Calculated properties

Formula & Space group & Functional & Calculated Eg [eV] \\
\hline
MoN2 & P-6m2 & r2SCANh & 1.40 \\
monoclinic Nb16V15IO80 & Cm, no. 8 & hybrid DFT (HSE06) & 3.00 \\
triclinic Ag2HgGeTeS3 & P1, no. 1 & hybrid DFT (HSE06) & 1.47 \\
tetragonal ordered BeTe0.75Se0.25 & P-4m2, no. 115 & DD-RSH-CAM with spin-orbit coupling & 2.62 \\
NASICON-type CsHf2(PO4)3 & - & hybrid DFT (HSE06) & 7.11 \\
Zr3IrN & Cmcm & hybrid DFT (HSE06) & 0.00 \\
orthorhombic Pd4CuGa & Cmmm, no. 65 & DFT (r2SCAN) & 0.00 \\
tetragonal La16Pd15GeSb32 & I-42m, no. 121 & r2SCAN+rVV10 & 0.00 \\
orthorhombic InGe2Te3 & Immm, no. 71 & r2SCAN+rVV10 & 0.00 \\
monoclinic Pd8InSb2 & C2/m, no. 12 & DFT (r2SCAN) & 0.00 \\
clinohedrite (CaZnSiO4·H2O) & - & G0W0 with spin-orbit coupling & 6.83 \\
triclinic Ba3BiCr4(PO4)8 & P1, no. 1 & r2SCAN+U & 0.07 \\